[PBEsol] V2AlN (space group R-3m), (11-20) surface, 8.6 Å film: surface formation energy = 2.41 J m⁻²
[r2SCAN] HfZr2Pt3Al3 (space group Amm2): calculated E_gap = 0.00 eV
[HSE06] BaIr (space group P63/mmc), platinum-for-iridium substitution (Pt_Ir) (site 1 of 2), 1 in 16 (remark: doubtful: the cell isn't fully relaxed): electronic density of states near the Fermi level (within about 0.4 eV) = 0.773 states/eV per atom
[HSE06] Y2Au2Sn (space group P42/mnm): electronic density of states near the Fermi level (within about 0.4 eV) = 0.356 states/eV per atom
[PBEsol] Si2GeO6 (space group Cm): compression modulus = 221 GPa
[PBEsol] K2Pd3Se4 (space group Fmmm): hole eff. mass (directional harmonic avg.) = 0.674 m0, Voigt–Reuss–Hill shear modulus = 8.25 GPa, Hill-averaged Young's modulus = 22.05 GPa, Poisson's ratio (Voigt–Reuss–Hill average) = 0.337, longitudinal wave velocity of the polycrystalline aggregate = 2.521 km/s
[SevenNet-0+D3(BJ) (machine-learned potential)] chalcopyrite zinc germanium diphosphide, arsenic-for-zinc substitution (As_Zn), 1 in 8: substitution energy = 0.97 eV
[HSE06] Cs2ReFBr5(100) surface (space group I4mm), 14.9 Å film (remark: not the ground state): largest on-site spin moment = 1.661 Bohr magnetons
[AM05] SnGe3Si (space group P1), neutral vacant germanium site (Vac_Ge) (next to 4 Sn), 30-atom cell: electronic density of states near the Fermi level (within about 0.4 eV) = 0.222 states/eV per atom
[MGGAC] scandium sesquiselenide (space group P21/m): calculated E_g (direct) = 1.722 eV; vs expt.: Sc2Se3 (Fddd): band gap = 2.13 eV
[HISS] In3As2Sb (space group Cmc21), (110) surface, 4.3 Å film: calculated E_g (direct) = 2.671 eV
[r2SCAN+SOC] Mg4AgIn5(110) surface (space group P4/mmm), 9.1 Å film (remark: doubtful: it includes the strain energy of another functional's geometry): surface formation energy = 0.65 J m⁻²
[PBEsol] Sc3Ru2PdIn3(10-10) surface (space group P-62m), 19.8 Å film: surface formation energy = 1.46 J m⁻²
[r2SCAN] Ti2WAl (space group Fm-3m), niobium-for-titanium substitution (Nb_Ti), 1 in 16: unit-cell parameter a = 6.347 angstrom, mean distance between the dopant and its 8 nearest neighbours = 2.758 angstrom, ΔV/V (per-atom volumes) = 0.460 %
[HSE06] Sr2LaTaO6 (space group P21/c), neutral tantalum-on-lanthanum antisite (Ta_La), 40-atom cell (remark: doubtful: the moment doesn't fit the electron count, so bands are partly filled on this k-mesh): calculated widest band gap in the vicinity of the Fermi level = 3.599 eV, calculated energy gap between occupied and unoccupied states = 0.000 eV, total magnetic moment per cell = 1.5 Bohr magnetons, largest on-site spin moment = 0.519 Bohr magnetons
[HSE06] Zn2CdInGa2 (space group P4mm) (remark: doubtful: it includes the strain energy of another functional's geometry): ΔH_mix relative to ZnInGa (P4/nmm) and ZnCdGa (P4/nmm) = 3.906 meV atom⁻¹
[HSE06] Be2Y2SiO7 (space group P-421m), (100) surface, 10.9 Å film: calculated E_g (direct) = 5.560 eV
[PBEsol] KTaN2 (space group I-42d): enthalpy of formation = -0.96 eV/atom
[r2SCAN+rVV10] tin(II) oxide (space group Pca21), 2D sheet, 1 layer: IP = 5.63 eV; vs expt.: SnO (P4/nmm): ionisation energy = 4.65 eV (film, p-type, measured in air, photoelectron spectroscopy in air)
[GAM] Sc5Bi(100) surface (space group Cmmm), 4.5 Å film: E_vac − E_F = 3.19 eV
[HSEsol] SnPtO4 (space group Cmmm), (100) surface, 6.5 Å film: electron affinity = 6.01 eV
[r2SCAN+rVV10] Ni7Al3 (space group C2/m), (010) surface, 7.3 Å film: electronic density of states near the Fermi level (within about 0.2 eV) = 0.785 states/eV per atom
[PBEsol] K2AgAuZrS4 (space group C222): ΔH_mix relative to K2Ag2ZrS4 (C222) and K2Au2ZrS4 (C222) = 1.031 meV atom⁻¹
[r2SCAN+rVV10] La3Ni2Ge2 (space group Immm), (100) surface, 8.5 Å film: surface formation energy = 1.31 J m⁻²
[PET-MAD-S 1.6+D3(BJ) (machine-learned potential)] As2O3 (space group C2), sheet, 4 layers: cleavage energy = 0.23 J m⁻²
[r2SCAN] K3NbO2S2 (space group Fmm2), (110) surface, 17.2 Å film: electron affinity = 2.35 eV
[PET-OMAD-S (machine-learned potential)] Ag4AlInGa2S8 (space group C2/m): enthalpy of formation = -0.47 eV/atom
[r2SCAN+rVV10] MnRuNiAl (space group F-43m), neutral aluminum-on-ruthenium antisite (Al_Ru), 32-atom cell, from the pure elements: ΔE_f = 0.42 eV
[r2SCAN] La5Ru2Ga (space group Fmmm), lutetium-for-lanthanum substitution (Lu_La) (site 1 of 3), 1 in 20: electronic density of states near the Fermi level (within about 0.4 eV) = 0.843 states/eV per atom
[HSE06] Hf4N5 (space group I4/m), neutral vacant nitrogen site (Vac_N) (4-fold site), 36-atom cell, N-rich (remark: doubtful: it includes the strain energy of another functional's geometry): ΔE_f = 3.52 eV
[HSE06] LaPdIn2 (space group Cmcm): electronic density of states near the Fermi level (within about 0.2 eV) = 0.604 states/eV per atom
[PBEsol] AgCu3(100) surface (space group P4/nmm), 5.5 Å film: E_vac − E_F = 4.54 eV